DFT results

| formula | symmetry | method | remark | result |
|---|---|---|---|---|
| Mg3Hf5ZrN3 | Cm | r²SCAN | - | density of states N(E) averaged over approximately EF ± 0.4 eV 0.495 states/eV per atom; highest phonon frequency at q = 0 for the cell used in the calculation 523.5 cm-1 |
| SrZn2O3 | Immm | MACE-MPA-0+D3(BJ) (machine-learned potential) | without LO-TO splitting | highest Γ-point phonon frequency 539 cm-1 |
| ScMoFe4 | F-43m | vdW-DF2 | doubtful | magnetic moment per atom 1.12 μB per atom |
| RuPt | P4/mmm | PBEsol | - | volume per atom 14.1 Å³/atom |